DFT results

With TASK, we obtain for substitutional W on an Ga site near the amorphous HfO$_2$/amorphous InGa$_3$Zn$_2$O$_8$ interface (z = 1.5 Å into amorphous InGa$_3$Zn$_2$O$_8$, with z = 0 at interface 1) (remark: one site in one model; one charge is only metastable; the glass itself may hold the carrier; the same calculation in HSE06 missed its lab check) a trap energy E$_T$ − E$_V$ for the +1/0 transition, with respect to the a-InGa$_3$Zn$_2$O$_8$ valence band of 3.30 eV. With PBEsol + dilute-defect thermodynamics, we obtain for the Ru-Al compound Ru$_2$Al$_3$ (space group I4/mmm, #139) (Al excess of 0.2 at.%) (remark: the same calculation in r2SCAN missed its lab check on diffusion in compounds; uses lower magnetic states in which it wasn't relaxed) a total effective activation energy Q$_c$ for diffusion parallel to the c axis by the Al antisite/vacancy defect pair at 300 °C, sum of formation and migration terms of 3.67 eV. Calculations on Y on Al's site next to a vacancy of Al in wurtzite AlN (space group P63mc) (net spin 1 μB at charge -2 and 0 μB at charge -3, in a metastable form at charge -2) with HSE (remark: such values missed their lab check) yield an E$_{rel}$ (q = -2, from the q = -3 geometry) of 0.69 eV, a Huang–Rhys S of the final charge state -2 after a vertical transition at the geometry of charge state -3 of 17, an effective phonon frequency ħΩ for charge state -2 in the -2/-3 configuration coordinate diagram of 33 meV, an E$_{rel}$ (q = -3, from the q = -2 geometry) of 0.90 eV, a Huang–Rhys S of the final charge state -3 after a vertical transition at the geometry of charge state -2 of 19 and an effective phonon frequency ħΩ for charge state -3 in the -2/-3 configuration coordinate diagram of 41 meV. Calculations on TiO$_2$ in the rutile structure with In on 1 of the Ti sites and Li on 1 of the interstitial sites in 8 formula units (lowest in energy of the arrangements tried, relaxed to σ$_{ij}$ = 0, P1 space group, indexed on the ideal rutile cell with a ≤ b) with r²SCAN+rVV10 (remark: this method missed its lab check; functionals disagree on how polar it is; the cell is polar, so this may be a frozen ferroelectric's response; undoped rutile TiO2 comes out much too soft) yield an a-axis soft-mode frequency of 57 cm-1, a soft-mode wavenumber along b of 57 cm-1, a soft TO mode frequency for E ∥ c of 113 cm-1, a relative weight of the soft mode in the phonon part of the permittivity (E ∥ a) of 0.30, a soft-mode fraction of the ionic dielectric tensor component ε$_{ion}$,bb of 0.20 and a soft-mode dielectric strength normalised to the sum over all polar phonons (E ∥ c) of 0.24. With LC-ωPBE-D3(BJ)/SMD//B3LYP-D4, we obtain for the aqueous cleavage of the Si-N bond of Si(SiH3)(NH2)2-NHSiH3 (a cluster model of silicon-rich nitride) by water (helped by H3PO4) (with 3 extra explicit water molecules and 1 M etchant, via an associative route) (remark: this method missed its lab check) a free energy of adduct intermediate IM3 with respect to the isolated reactants at 25 °C of -29.4 kJ/mol, a ΔG for forming the fourth intermediate, an adduct, from the isolated reactants at 25 °C of -35.5 kJ/mol, a ΔG(TS5, Si-N breaking) at 25 °C relative to separated reactants of -32.4 kJ/mol and a Gibbs free energy change from the separated reactants to the product complex at 25 °C of -84.9 kJ/mol. Calculations on the Ti$_{Si}$-H$_{i}$ associate in β-Si$_3$N$_4$ (charge 0, Cs symmetry, local vibrational mode: the highest of 3, mainly a stretch of N-H) with r²SCAN yield a ν$_{anh}$(0→1) of the uncoupled mode of 3161 cm-1, an anharmonic v = 0 → 2 transition wavenumber of 6174 cm-1, an anharmonic fundamental ν$_{01}$ after H → D isotopic substitution of 2335 cm-1, a hydrogen-to-deuterium ratio of anharmonic vibrational wavenumbers of 1.354 and a percentage change in wavenumber from harmonic to anharmonic of -4.4 %. With PBE0-D3(BJ)//ωB97X-D3(BJ), we obtain for gaseous MoH2F2 (name: difluorodihydridomolybdenum) (remark: the singlet is spin-contaminated, so the true gap may differ much; a ground state's spin is unsure) a singlet energy relative to the triplet (without ZPE) of 0.21 eV. Calculations on C atom adsorbed on Rh(111) at a N precoverage of 4.0 nm⁻² (cell cross-section 1.01 nm^2) with rev-vdW-DF2 (remark: the layer rearranges into a higher form than its reference, and a lower one may exist) yield a d(C_ads–Rh_surf), shortest of 1.88 Å. With r²SCAN, we obtain for an O atom (bonded to 1 In, 1 Ga and 2 Zn; 2.47 Å from the defect) at an O vacancy holding two H (charge 0; as two H on metals; the missing O was bonded to 3 In and 1 Zn; nearest metals Zn at 2.1 Å, In at 2.2 Å, In at 2.3 Å, In at 2.5 Å and Zn at 3.1 Å) in non-crystalline In–Ga–Zn oxide with [In]:[Ga]:[Zn] = 4:2:3 (remark: such values missed their lab check; a learned potential made the glass) a ¹⁷O quadrupolar coupling constant C_Q of -2.09 MHz and an electric-field-gradient (EFG) asymmetry η of 0.83. Calculations on an O atom (bonded to 1 In and 2 Ga; 3.49 Å from the defect) at an O vacancy (charge 0; the missing O was bonded to 1 In and 3 Ga; nearest metals In at 1.8 Å, Ga at 1.9 Å, Ga at 2.3 Å, Ga at 2.3 Å and Ga at 3.2 Å) in non-crystalline In-Ga oxide of metal composition In:Ga = 1:2 with HSE06 on r²SCAN geometries (remark: such values missed their lab check; a learned potential made the glass) yield a ¹⁷O quadrupolar coupling constant C_Q of 5.00 MHz. With rev-vdW-DF2, we obtain for the reaction Al(CH3)3Cl* + CoCl* → Al(CH3)2Cl* + Co(CH3)Cl* on Al/Co-terminated CoAl(110) (remark: this method missed its lab check; the program warned about an electronic state; the path may rise further; only an estimate, as no saddle converged) an energy barrier measured from the isolated adsorbed reactants of 0.77 eV. Calculations on gaseous Ag(MeCp) (name: (methylcyclopentadienyl)silver) with ωB97X-D3(BJ) yield a vibrational zero-point energy of 2.999 eV. With r²SCAN-D4 on a saddle from the learned potential OrbMol-v2, we obtain for the gas-phase ligand exchange IrCp(CO)2 + Al(CH3)3 → Ir(CH3)(CO)2 + Al(CH3)2Cp (remark: not checked against measurements; DFT didn't confirm this saddle) a relative electronic energy of the singlet TS for step 2 of 2 (separated reactants taken as zero) of -10.4 kJ/mol. With PBEsol on r²SCAN+rVV10 geometries, we obtain for a missing O atom at the (010) 180° domain wall of ferroelectric orthorhombic HfO$_2$ (space group Pca2₁) (with the tetragonal pattern reversed and the polar layers in register, which is locally Pbca, at +1% biaxial strain across the polar axis, charge 0, defect at (0.25, 0.25, 0.25) of the non-polar parent's cell, 4-fold O site, one defect per 53 Å² of wall) (remark: not checked against measurements) a binding energy of the defect to the domain wall, positive for attraction of 0.015 eV and an absolute value of the defect energy difference between the two domains of 0.000 eV. Calculations on the VOCl$_3$ + H$_2$O → V(OH)$_2$Cl$_3$ addition transition state in the gas phase (singlet reaction channel) with ωB97X-D3(BJ) yield a H-O distance (breaking bond) of 1.29 Å, a MBO(H–O) for the breaking bond of 0.34, a bond-forming V···O distance of 1.98 Å, a MBO(V···O) for the bond being formed of 0.81, a bond-forming H···O distance of 1.14 Å and a MBO(H···O) for the bond being formed of 0.54. With r²SCAN+rVV10, we obtain for COS adsorbate on a fluorinated α-Al$_2$O$_3$(0001) slab, 15.3 bridging F atoms/nm² (coverage 0.73 × 10¹⁴ cm⁻², molecular state) an energy cost of deforming the surface to its adsorbed geometry of 0.00 eV, an adsorbate contribution to the deformation energy of 0.00 eV, an adsorbate-slab interaction energy, excluding deformation energies of -0.20 eV, a change in nonlocal dispersion energy on adsorption of -0.14 eV, a zero-point vibrational energy difference upon adsorption of 0.01 eV and a highest harmonic wavenumber of the adsorbate of 2110 cm-1.